Computed values

compound	case	functional	remark	result
gaseous SnS2	name: tin disulfide	ωB97X-D3(BJ)	-	Hirshfeld charge q(Sn) 0.58 e; Hirshfeld atomic charge of each S -0.29 e
gaseous SnCl3(SMe)⁻	doublet, anion of: trichloro(methanethiolato)tin	ωB97X-D3(BJ)	-	Hirshfeld charge q(Sn) 0.32 e; lowest Cl Hirshfeld atomic charge -0.38 e; maximum Hirshfeld atomic charge q_max(Cl) -0.31 e; Hirshfeld charge on the methanethiolato ligand -0.26 e; spin population (Hirshfeld) of the tin atom 0.44; minimum Hirshfeld atomic spin population ρs(Cl) 0.08
gaseous SnMe(NH2)2⁻	singlet, anion of: diamido(methyl)tin	ωB97X-D3(BJ)	-	Hirshfeld charge q(Sn) 0.02 e; methyl ligand Hirshfeld charge q(Me) -0.30 e; charge on each amido ligand (Hirshfeld) -0.36 e
gaseous SnH3(iPr)⁺	doublet, in loosely held pieces, cation of: trihydrido(isopropyl)tin	ωB97X-D3(BJ)	-	Hirshfeld charge q(Sn) 0.64 e; spin population (Hirshfeld) of the tin atom 0.52
gaseous SnFCl2⁺	singlet, cation of: dichlorofluorotin	ωB97X-D3(BJ)	-	Hirshfeld charge q(Sn) 1.03 e; Hirshfeld charge q(F) -0.18 e; Hirshfeld atomic charge of each Cl 0.08 e
gaseous Sn(NEtMe)4⁻	doublet, anion of: tetrakis(ethylmethylamido)tin	ωB97X-D3(BJ)	-	Hirshfeld charge q(Sn) 0.46 e; least positive Hirshfeld charge on one ethylmethylamido ligand -0.39 e; most positive Hirshfeld charge on one ethylmethylamido ligand -0.35 e; spin population (Hirshfeld) of the tin atom 0.48; lowest Hirshfeld spin population on one ethylmethylamido ligand 0.02; highest Hirshfeld spin population on one ethylmethylamido ligand 0.25
gaseous SnCl2(NEt2)⁻	singlet, anion of: dichloro(diethylamido)tin	ωB97X-D3(BJ)	-	Hirshfeld charge q(Sn) 0.20 e; lowest Cl Hirshfeld atomic charge -0.40 e; maximum Hirshfeld atomic charge q_max(Cl) -0.36 e; Hirshfeld partial charge on the diethylamino group -0.43 e
gaseous SnCp	name: (cyclopentadienyl)tin	ωB97X-D3(BJ)	-	Hirshfeld charge q(Sn) 0.20 e; Hirshfeld charge of the cyclopentadienyl ligand -0.20 e; spin population (Hirshfeld) of the tin atom 0.84; Hirshfeld spin on Cp 0.16
gaseous SnCl⁻	triplet, anion of: tin monochloride	ωB97X-D3(BJ)	-	Hirshfeld charge q(Sn) -0.54 e; Hirshfeld charge q(Cl) -0.46 e; spin population (Hirshfeld) of the tin atom 1.90; spin population (Hirshfeld) of the chlorine atom 0.10
gaseous SnF4(PH3)⁻	doublet, in loosely held pieces, anion of: tetrafluoro(phosphine)tin	ωB97X-D3(BJ)	-	Hirshfeld charge q(Sn) 0.49 e; lowest F Hirshfeld atomic charge -0.38 e; maximum Hirshfeld atomic charge q_max(F) -0.34 e; spin population (Hirshfeld) of the tin atom 0.61; minimum Hirshfeld atomic spin population ρs(F) 0.04; maximum Hirshfeld Nα − Nβ on one F atom 0.15
gaseous Sn(CH2tBu)Cl3⁻	doublet, anion of: trichloro(neopentyl)tin	ωB97X-D3(BJ)	-	Hirshfeld charge q(Sn) 0.33 e; Hirshfeld charge on the neopentyl ligand -0.22 e; lowest Cl Hirshfeld atomic charge -0.39 e; maximum Hirshfeld atomic charge q_max(Cl) -0.32 e; spin population (Hirshfeld) of the tin atom 0.49; Hirshfeld spin population on the neopentyl ligand 0.12
gaseous SnHCl	name: chlorohydridotin	ωB97X-D3(BJ)	-	Hirshfeld charge q(Sn) 0.39 e; Hirshfeld charge q(H) -0.13 e; Hirshfeld charge q(Cl) -0.26 e
gaseous SnMe3(SMe)⁻	doublet, anion of: (methanethiolato)trimethyltin	ωB97X-D3(BJ)	the ion is at best metastable	Hirshfeld charge q(Sn) 0.24 e; lowest Hirshfeld charge on a single methyl ligand -0.29 e; most positive sum of stockholder (Hirshfeld) atomic charges over one methyl ligand -0.25 e; Hirshfeld charge on the methanethiolato ligand -0.46 e; spin population (Hirshfeld) of the tin atom 0.48; min. Hirshfeld spin on one Me ligand 0.01
gaseous SnMe(OMe)3⁻	doublet, anion of: trimethoxo(methyl)tin	ωB97X-D3(BJ)	-	Hirshfeld charge q(Sn) 0.44 e; methyl ligand Hirshfeld charge q(Me) -0.21 e; Hirshfeld charge of the least positive methoxo (OCH₃) ligand -0.42 e; highest sum of Hirshfeld atomic charges within one methoxide ligand -0.38 e; spin population (Hirshfeld) of the tin atom 0.55; Hirshfeld spin population on the methyl ligand 0.06
gaseous SnCl3(NCO)⁺	doublet, cation of: trichloro(isocyanato)tin	ωB97X-D3(BJ)	-	Hirshfeld charge q(Sn) 0.73 e; Hirshfeld atomic charge of each Cl -0.03 e; Hirshfeld charge on the isocyanato ligand 0.35 e; spin population (Hirshfeld) of the tin atom 0.02; Hirshfeld Nα − Nβ for each Cl atom 0.00; Hirshfeld spin population on the isocyanato ligand 0.96
gaseous SnH(OMe)	name: hydrido(methoxo)tin	ωB97X-D3(BJ)	-	Hirshfeld charge q(Sn) 0.41 e; q_Hirshfeld(terminal H on central Sn) -0.14 e; net Hirshfeld charge on the methoxide ligand -0.27 e